| Crystal | System | Theory | Remark | Solute-to-nearest-Cu distance for the Sb solute [angstrom] | Solute-to-nearest-Ta distance for the Sb solute [angstrom] | Bader partial charge of the Sb impurity atom [e] | Site volume of the Sb solute from Voronoi tessellation [Å3] |
|---|---|---|---|---|---|---|---|
| interfacial Sb in the Cu(111)/bcc-Ta(110) coincidence-lattice supercell | most stable site, one solute atom per 0.78 nm², matched at 14:10 surface cells, rotated by 10.2°, Ta strained by 3.1% and -2.7% | r²SCAN | an idealized interface, with no sites tried inside the Ta | 2.57 | 2.76 | -0.29 | 14.5 |